With r2SCAN, we obtain for a Zn atom (bonded to 4 O; to 5 O without the defect; 1.81 Å from the defect) at an O vacancy (charge 0; the missing O was bonded to 1 In, 1 Ga and 1 Zn; nearest metals Ga at 1.6 Å, Zn at 1.8 Å, In at 2.0 Å, Zn at 3.4 Å and Ga at 3.5 Å) in In-Ga-Zn oxide (amorphous, 1:2:1 metal atomic ratio) (remark: not checked against measurements; a learned potential made the glass; with the core hole its sign may differ) a Zn 1s binding energy shift in the initial-state approximation, relative to the Zn mean in the pristine film of 0.61 eV and a Zn 1s binding energy shift in the initial-state approximation, relative to the same atom without the defect of 0.83 eV.

With r2SCAN, we obtain for a Zn atom (bonded to 4 O; 3.49 Å from the defect) at an O vacancy holding two H (charge +2; as one H on metal and a hydroxyl; the missing O was bonded to 2 In and 2 Zn; nearest metals In at 2.0 Å, Zn at 2.1 Å, In at 2.7 Å, Zn at 3.3 Å and Zn at 3.4 Å) in amorphous In-Zn-O with In:Zn = 2:1 (remark: not checked against measurements; a learned potential made the glass; without the cell's charged background, about 0.2 eV higher per unit of positive charge; with the core hole its sign may differ) a Zn 1s binding energy shift in the initial-state approximation, relative to the Zn mean in the pristine film of 0.11 eV and a Zn 1s binding energy shift in the initial-state approximation, relative to the same atom without the defect of -0.20 eV.

Calculations on a Zn atom (bonded to 4 O; 3.47 Å from the defect) (the lower in shift of 2 such) at an O vacancy (charge +2; the missing O was bonded to 4 Zn; nearest metals Zn at 2.1 Å, Zn at 2.3 Å, Zn at 2.3 Å, Zn at 2.4 Å and Zn at 2.9 Å) in amorphous Ga-Zn oxide (Ga:Zn = 1:5) with r2SCAN (remark: not checked against measurements; a learned potential made the glass; without the cell's charged background, about 0.2 eV higher per unit of positive charge; with the core hole its sign may differ) yield a Zn 1s binding energy shift in the initial-state approximation, relative to the Zn mean in the pristine film of -0.61 eV and a Zn 1s binding energy shift in the initial-state approximation, relative to the same atom without the defect of -0.13 eV.

With r2SCAN, we obtain for a Zn atom (bonded to 3 O and 1 H; to 4 O without the defect; 1.73 Å from the defect) at an O vacancy holding one H (charge +1; as H on metal; the missing O was bonded to 1 In, 1 Ga and 1 Zn; nearest metals Ga at 1.6 Å, Zn at 2.1 Å, In at 2.5 Å, Zn at 3.0 Å and In at 3.6 Å) in low-density amorphous structure of InGaZnO4 at 5.24 grams per cubic centimetre (remark: not checked against measurements; a learned potential made the glass; without the cell's charged background, about 0.2 eV higher per unit of positive charge; with the core hole its sign may differ) a Zn 1s binding energy shift in the initial-state approximation, relative to the Zn mean in the pristine film of 0.64 eV and a Zn 1s binding energy shift in the initial-state approximation, relative to the same atom without the defect of 0.87 eV.

With r2SCAN, we obtain for a Zn atom (bonded to 4 O; 3.74 Å from the defect) at an O vacancy (charge +2; the missing O was bonded to 1 In and 2 Zn; nearest metals Zn at 2.2 Å, Zn at 2.3 Å, In at 2.4 Å, Zn at 3.1 Å and In at 3.1 Å) in In-Ga-Zn oxide (amorphous, 2:1:3 metal atomic ratio) (remark: not checked against measurements; a learned potential made the glass; without the cell's charged background, about 0.2 eV higher per unit of positive charge; with the core hole its sign may differ) a Zn 1s binding energy shift in the initial-state approximation, relative to the Zn mean in the pristine film of 0.30 eV and a Zn 1s binding energy shift in the initial-state approximation, relative to the same atom without the defect of 0.34 eV.

Calculations on a Zn atom (bonded to 4 O; 3.55 Å from the defect) at interstitial H (charge +1; as a hydroxyl; nearest metals In at 2.6 Å, In at 2.7 Å, In at 2.8 Å, Ga at 2.8 Å and In at 2.9 Å) in In-Ga-Zn oxide (amorphous, 3:1:2 metal atomic ratio) with r2SCAN (remark: not checked against measurements; a learned potential made the glass; without the cell's charged background, about 0.2 eV higher per unit of positive charge; with the core hole its sign may differ) yield a Zn 1s binding energy shift in the initial-state approximation, relative to the Zn mean in the pristine film of 0.26 eV and a Zn 1s binding energy shift in the initial-state approximation, relative to the same atom without the defect of 0.04 eV.

Calculations on a Zn atom (bonded to 4 O; 3.69 Å from the defect) at interstitial H (charge -1; as H on metal; nearest metals In at 1.9 Å, In at 2.0 Å, Zn at 3.1 Å, Zn at 3.3 Å and Zn at 3.5 Å) in amorphous In-Ga-Zn oxide (In:Ga:Zn = 2:1:2) with r2SCAN (remark: not checked against measurements; a learned potential made the glass; usually not the lowest form at this charge; includes a lasting rearrangement of the glass; without the cell's charged background, about 0.2 eV higher per unit of positive charge; with the core hole its sign may differ) yield a Zn 1s binding energy shift in the initial-state approximation, relative to the Zn mean in the pristine film of 0.61 eV and a Zn 1s binding energy shift in the initial-state approximation, relative to the same atom without the defect of 0.13 eV.

Calculations on a Zn atom (bonded to 4 O; to 5 O without the defect; 2.45 Å from the defect) at an O vacancy (charge +2; the missing O was bonded to 2 In and 2 Zn; nearest metals Zn at 1.8 Å, Zn at 2.4 Å, In at 2.6 Å, Zn at 2.6 Å and In at 2.7 Å) in amorphous In-Zn-O with In:Zn = 1:3 with r2SCAN (remark: not checked against measurements; a learned potential made the glass; without the cell's charged background, about 0.2 eV higher per unit of positive charge; with the core hole its sign may differ) yield a Zn 1s binding energy shift in the initial-state approximation, relative to the Zn mean in the pristine film of 0.65 eV and a Zn 1s binding energy shift in the initial-state approximation, relative to the same atom without the defect of 0.46 eV.

Calculations on a Zn atom (bonded to 4 O; 2.78 Å from the defect) at an O vacancy holding one H (charge -1; as H on metal; the missing O was bonded to 2 Ga and 2 Zn; nearest metals Ga at 1.8 Å, Zn at 2.6 Å, Zn at 2.8 Å, Zn at 3.3 Å and Zn at 3.4 Å) in amorphous Ga-Zn-O with Ga:Zn = 1:2 with r2SCAN (remark: not checked against measurements; a learned potential made the glass; metals trap two of the electrons, and in HSE06 such forms are almost never as stable as charge +1; includes a lasting rearrangement of the glass; without the cell's charged background, about 0.2 eV higher per unit of positive charge; with the core hole its sign may differ) yield a Zn 1s binding energy shift in the initial-state approximation, relative to the Zn mean in the pristine film of 0.28 eV and a Zn 1s binding energy shift in the initial-state approximation, relative to the same atom without the defect of 0.14 eV.

With r2SCAN, we obtain for a Zn atom (bonded to 4 O; 3.66 Å from the defect) at an O vacancy holding one H (charge +1; as H on metal; the missing O was bonded to 1 In and 2 Zn; nearest metals Zn at 1.9 Å, In at 2.0 Å, Zn at 2.0 Å, In at 3.2 Å and Zn at 3.3 Å) in amorphous In-Zn-O with In:Zn = 1:2 (remark: not checked against measurements; a learned potential made the glass; without the cell's charged background, about 0.2 eV higher per unit of positive charge; with the core hole its sign may differ) a Zn 1s binding energy shift in the initial-state approximation, relative to the Zn mean in the pristine film of 0.56 eV and a Zn 1s binding energy shift in the initial-state approximation, relative to the same atom without the defect of 0.12 eV.

With r2SCAN, we obtain for a Zn atom (bonded to 4 O; 3.94 Å from the defect) at interstitial H (charge -1; as a hydroxyl; nearest metals Zn at 2.6 Å, In at 2.6 Å, In at 2.7 Å, Ga at 3.0 Å and Ga at 3.1 Å) in In-Ga-Zn oxide (amorphous, 1:3:2 metal atomic ratio) (remark: not checked against measurements; a learned potential made the glass; metals trap two of the electrons, and in HSE06 such forms are almost never as stable as charge +1; without the cell's charged background, about 0.2 eV higher per unit of positive charge; with the core hole its sign may differ) a Zn 1s binding energy shift in the initial-state approximation, relative to the Zn mean in the pristine film of -0.07 eV and a Zn 1s binding energy shift in the initial-state approximation, relative to the same atom without the defect of 0.16 eV.

Calculations on a Zn atom (bonded to 5 O; 2.44 Å from the defect) at an O vacancy holding one H (charge +1; as H on metal; the missing O was bonded to 2 In, 1 Ga and 1 Zn; nearest metals In at 2.1 Å, Ga at 2.1 Å, In at 2.2 Å, Zn at 2.4 Å and Zn at 3.4 Å) in In-Ga-Zn oxide (amorphous, 4:1:1 metal atomic ratio) with r2SCAN (remark: not checked against measurements; a learned potential made the glass; without the cell's charged background, about 0.2 eV higher per unit of positive charge; with the core hole its sign may differ) yield a Zn 1s binding energy shift in the initial-state approximation, relative to the Zn mean in the pristine film of 0.31 eV and a Zn 1s binding energy shift in the initial-state approximation, relative to the same atom without the defect of 0.43 eV.

With r2SCAN, we obtain for a Zn atom (bonded to 5 O; 3.88 Å from the defect) at an O vacancy holding one H (charge +1; as H on metal; the missing O was bonded to 3 In and 1 Ga; nearest metals In at 1.9 Å, In at 2.2 Å, In at 2.6 Å, Ga at 2.7 Å and In at 3.8 Å) in In-Ga-Zn oxide (amorphous, 3:2:1 metal atomic ratio) (remark: not checked against measurements; a learned potential made the glass; without the cell's charged background, about 0.2 eV higher per unit of positive charge; with the core hole its sign may differ) a Zn 1s binding energy shift in the initial-state approximation, relative to the Zn mean in the pristine film of -0.14 eV and a Zn 1s binding energy shift in the initial-state approximation, relative to the same atom without the defect of -0.07 eV.

Calculations on a Zn atom (bonded to 4 O; 3.53 Å from the defect) at an O vacancy (charge +2; the missing O was bonded to 1 In and 3 Zn; nearest metals Zn at 2.0 Å, Zn at 2.2 Å, Zn at 2.5 Å, In at 2.6 Å and Zn at 3.4 Å) in amorphous In-Zn-O with In:Zn = 1:1 with r2SCAN (remark: not checked against measurements; a learned potential made the glass; without the cell's charged background, about 0.2 eV higher per unit of positive charge; with the core hole its sign may differ) yield a Zn 1s binding energy shift in the initial-state approximation, relative to the Zn mean in the pristine film of 0.62 eV and a Zn 1s binding energy shift in the initial-state approximation, relative to the same atom without the defect of 0.49 eV.

Calculations on a Zn atom (bonded to 4 O and 1 H; to 4 O without the defect; 1.87 Å from the defect) at interstitial H (charge -1; as H on metal; nearest metals In at 1.8 Å, Zn at 1.9 Å, In at 2.3 Å, Ga at 2.5 Å and Zn at 3.4 Å) in In-Ga-Zn oxide (amorphous, 5:1:3 metal atomic ratio) with r2SCAN (remark: not checked against measurements; a learned potential made the glass; usually not the lowest form at this charge; without the cell's charged background, about 0.2 eV higher per unit of positive charge; with the core hole its sign may differ) yield a Zn 1s binding energy shift in the initial-state approximation, relative to the Zn mean in the pristine film of -0.08 eV and a Zn 1s binding energy shift in the initial-state approximation, relative to the same atom without the defect of 0.00 eV.

With r2SCAN, we obtain for a Zn atom (bonded to 4 O; 3.19 Å from the defect) at interstitial H (charge +1; as a hydroxyl; nearest metals Zn at 2.5 Å, In at 2.5 Å, Zn at 2.8 Å, In at 2.8 Å and Zn at 2.8 Å) in In-Ga-Zn oxide (amorphous, 1:3:6 metal atomic ratio) (remark: not checked against measurements; a learned potential made the glass; without the cell's charged background, about 0.2 eV higher per unit of positive charge; with the core hole its sign may differ) a Zn 1s binding energy shift in the initial-state approximation, relative to the Zn mean in the pristine film of -0.25 eV and a Zn 1s binding energy shift in the initial-state approximation, relative to the same atom without the defect of 0.15 eV.

With r2SCAN, we obtain for a Zn atom (bonded to 4 O; 3.11 Å from the defect) at interstitial H (charge -1; as H on metal; nearest metals Zn at 1.7 Å, Zn at 1.8 Å, Ga at 2.5 Å, Zn at 3.1 Å and Ga at 3.3 Å) in amorphous Ga-Zn oxide (Ga:Zn = 1:1) (remark: not checked against measurements; a learned potential made the glass; usually not the lowest form at this charge; without the cell's charged background, about 0.2 eV higher per unit of positive charge; with the core hole its sign may differ) a Zn 1s binding energy shift in the initial-state approximation, relative to the Zn mean in the pristine film of -0.24 eV and a Zn 1s binding energy shift in the initial-state approximation, relative to the same atom without the defect of -0.06 eV.

Calculations on a Zn atom (bonded to 5 O; 2.88 Å from the defect) at an O vacancy holding one H (charge -1; as H on metal; the missing O was bonded to 2 Ga and 1 Zn; nearest metals Ga at 1.3 Å, Ga at 2.0 Å, Zn at 2.1 Å, Ga at 3.1 Å and Ga at 3.3 Å) in amorphous Ga-Zn-O with Ga:Zn = 2:1 with r2SCAN (remark: not checked against measurements; a learned potential made the glass; metals trap two of the electrons, and in HSE06 such forms are almost never as stable as charge +1; without the cell's charged background, about 0.2 eV higher per unit of positive charge; with the core hole its sign may differ) yield a Zn 1s binding energy shift in the initial-state approximation, relative to the Zn mean in the pristine film of 0.25 eV and a Zn 1s binding energy shift in the initial-state approximation, relative to the same atom without the defect of -0.16 eV.

With r2SCAN, we obtain for a Zn atom (neighbours O at 1.93, 1.97 and 2.00 Å; H at 1.65 Å; nearest metal Zn at 2.94 Å; 1.65 Å from the defect) at an O vacancy holding one H (charge -1; as H on metal; the missing O was bonded to 4 Zn; nearest metals Zn at 1.9 Å, Zn at 2.1 Å, Zn at 2.1 Å, Zn at 2.8 Å and Zn at 3.0 Å) in In-Ga-Zn oxide (amorphous, 1:1:4 metal atomic ratio) (remark: not checked against measurements; a learned potential made the glass; it may ionize in a larger cell; metals trap two of the electrons, and in HSE06 such forms are almost never as stable as charge +1; without the cell's charged background, about 0.2 eV higher per unit of positive charge; with the core hole its sign may differ) a Zn 1s binding energy shift in the initial-state approximation, relative to the Zn mean in the pristine film of 0.53 eV and a Zn 1s binding energy shift in the initial-state approximation, relative to the same atom without the defect of 0.72 eV.

Calculations on a Zn atom (bonded to 4 O; 2.38 Å from the defect) at interstitial H (charge +1; as a hydroxyl; nearest metals Zn at 2.4 Å, Zn at 2.4 Å, In at 2.5 Å, Zn at 2.8 Å and In at 2.9 Å) in In-Ga-Zn oxide (amorphous, 5:1:6 metal atomic ratio) with r2SCAN (remark: not checked against measurements; a learned potential made the glass; without the cell's charged background, about 0.2 eV higher per unit of positive charge; with the core hole its sign may differ) yield a Zn 1s binding energy shift in the initial-state approximation, relative to the Zn mean in the pristine film of 0.13 eV and a Zn 1s binding energy shift in the initial-state approximation, relative to the same atom without the defect of -0.03 eV.

With r2SCAN, we obtain for a Zn atom (neighbours O at 1.85, 1.90 and 1.92 Å; nearest metal Zn at 2.72 Å; 1.73 Å from the defect) at an O vacancy (charge +2; the missing O was bonded to 2 In and 2 Zn; nearest metals Zn at 1.7 Å, In at 2.6 Å, Ga at 3.0 Å, Zn at 3.1 Å and Zn at 3.2 Å) in amorphous In-Ga-Zn oxide (In:Ga:Zn = 1:1:2) (remark: not checked against measurements; a learned potential made the glass; includes a lasting rearrangement of the glass; without the cell's charged background, about 0.2 eV higher per unit of positive charge; with the core hole its sign may differ) a Zn 1s binding energy shift in the initial-state approximation, relative to the Zn mean in the pristine film of 1.12 eV and a Zn 1s binding energy shift in the initial-state approximation, relative to the same atom without the defect of 1.03 eV.

Calculations on a Zn atom (bonded to 4 O; 2.39 Å from the defect) at interstitial H (charge +1; as a hydroxyl; nearest metals Ga at 2.3 Å, Zn at 2.4 Å, Ga at 2.8 Å, In at 3.1 Å and Zn at 3.2 Å) in In-Ga-Zn oxide (amorphous, 4:2:3 metal atomic ratio) with r2SCAN (remark: not checked against measurements; a learned potential made the glass; without the cell's charged background, about 0.2 eV higher per unit of positive charge; with the core hole its sign may differ) yield a Zn 1s binding energy shift in the initial-state approximation, relative to the Zn mean in the pristine film of 0.25 eV and a Zn 1s binding energy shift in the initial-state approximation, relative to the same atom without the defect of 0.16 eV.

With r2SCAN, we obtain for a Zn atom (bonded to 3 O; to 4 O without the defect; 2.80 Å from the defect) at interstitial H (charge -1; as a hydroxyl; nearest metals In at 2.5 Å, In at 2.7 Å, Zn at 2.8 Å, Zn at 2.8 Å and In at 2.9 Å) in In-Ga-Zn oxide (amorphous, 2:1:1 metal atomic ratio) (remark: not checked against measurements; a learned potential made the glass; the structure isn't a minimum in HSE06; metals trap two of the electrons, and in HSE06 such forms are almost never as stable as charge +1; includes a lasting rearrangement of the glass; without the cell's charged background, about 0.2 eV higher per unit of positive charge; with the core hole its sign may differ) a Zn 1s binding energy shift in the initial-state approximation, relative to the Zn mean in the pristine film of 0.61 eV and a Zn 1s binding energy shift in the initial-state approximation, relative to the same atom without the defect of 0.85 eV.